DFT results

| Crystal | Symmetry | Case | Theory | Remark | Result |
|---|---|---|---|---|---|
| a-InZnO (In:Zn = 1:3) | - | O atom (of a hydroxyl; neighbours In at 2.25 Å (which has 5 O), In at 2.27 Å (6 O), In at 2.34 Å (6 O); H at 0.994 Å; 0.99 Å from the defect) at interstitial H (charge -1; as a hydroxyl; nearest metals Zn at 2.6 Å, In at 2.7 Å, In at 2.8 Å, Zn at 2.9 Å and Zn at 2.9 Å) | LAK ΔSCF on r2SCAN geometries | a learned potential made the glass; it may ionize in a larger cell; metals trap two of the electrons, and in HSE06 such forms are almost never as stable as charge +1; without the cell's charged background, about 0.2 eV higher per unit of positive charge | O 1s core-level binding energy shift relative to the O average in the defect-free film 1.39 eV |
| quartz (SiO₂) | No. 154 | complex formed by a vacant Si site and a P atom occupying a Si lattice site, charge -3, atom: O with 1 P at 1.46 Å, 1.5 Å from the defect | PBEsol ΔSCF on r2SCAN geometries | such values missed their lab check; an unsure alignment | O 1s core-electron binding energy shift (ΔCEBE) relative to the pristine lattice -3.58 eV |
| non-crystalline InGaZnO₄ | - | O atom (of a hydroxyl; neighbours In at 2.19 Å (which has 6 O), In at 2.27 Å (5 O); H at 0.981 Å; 0.98 Å from the defect) at interstitial H (charge -1; as a hydroxyl; nearest metals Ga at 2.4 Å, In at 2.5 Å, In at 2.7 Å, In at 2.9 Å and In at 3.1 Å) | HSE06 ΔSCF on r2SCAN geometries | a learned potential made the glass; metals trap two of the electrons, and in HSE06 such forms are almost never as stable as charge +1; includes a lasting rearrangement of the glass; without the cell's charged background, about 0.2 eV higher per unit of positive charge | O 1s core-level binding energy shift relative to the O average in the defect-free film 1.02 eV |
| bilayer of a-HfO₂ on top of a-Al₂O₃ | - | O atom (bonded to 4 Hf at 2.11 to 2.53 Å; 4.5 Å from the defect's centre; 3.4 Å into the amorphous HfO2 from the interface) at an O vacancy (charge +2; 4.1 Å into the amorphous HfO2 from the interface) in a stack | r2SCAN ΔSCF on HSE06 geometries | atoms' shifts narrowly missed their lab check; one small model of the interface | O 1s core-electron binding energy shift (ΔCEBE), zeroed at the interior average of the amorphous HfO₂ film without the defect 0.01 eV |
| clean Ru(0001) | - | O atom (in C4CrO4; bonded to C, and to Ru of the surface; O-C 1.21 Å, O-surface Ru 2.24 Å) of reacted Cr(CO)6 (split into C4CrO4 (on Ru) and 2 × CO (on Ru)), at a coverage of 0.99/nm² | PBEsol ΔSCF on r2SCAN+rVV10 geometries | not checked against measurements; other products may be lower | O 1s binding energy shift relative to O bonded to C in gas-phase Cr(CO)₆ (work function of the adsorbate-free surface added) -3.26 eV |
| α-Al₂O₃ | No. 167 | complex formed by a Ga atom occupying an Al lattice site and a C atom occupying an Al lattice site, charge +1, atom: O with 1 C at 1.30 Å and 1 Al at 2.00 Å, 1.3 Å from the defect | r2SCAN ΔSCF | such values missed their lab check | O 1s core-electron binding energy shift (ΔCEBE) relative to the pristine lattice 2.78 eV; O 1s BE shift due to initial-state effects, relative to the perfect lattice 2.90 eV; final-state term of the O 1s CLS (referenced to the defect-free bulk) -0.12 eV |
| monoclinic HfO₂ | No. 14 | complex formed by F at an interstitial site and an Al atom occupying a Hf lattice site, charge -2, on the O site with 3 Hf at 2.04 to 2.14 Å, atom: O with 1 Al at 1.83 Å, 2 Hf at 2.06 to 2.07 Å and 1 F at 2.37 Å, 1.8 Å from the defect | HSE06 ΔSCF on r2SCAN geometries | such values missed their lab check | O 1s binding energy shift with respect to the corresponding site in the pristine bulk -0.44 eV; ΔE_B(O 1s) relative to the perfect-crystal O site average -0.69 eV |
| amorphous phase of In-Ga-Zn-O with 3:2:1 cation stoichiometry | - | O atom (neighbours Ga at 1.82 Å (which has 4 O), In at 2.04 Å (4 O), In at 2.18 Å (5 O); 2.54 Å from the defect) at an O vacancy holding one H (charge +1; as H on metal; the missing O was bonded to 3 In and 1 Ga; nearest metals In at 1.9 Å, In at 2.2 Å, In at 2.6 Å, Ga at 2.7 Å and In at 3.8 Å) | HSE06 ΔSCF on r2SCAN geometries | not checked against measurements; a learned potential made the glass; without the cell's charged background, about 0.2 eV higher per unit of positive charge | O 1s core-level binding energy shift relative to the O average in the defect-free film 0.54 eV |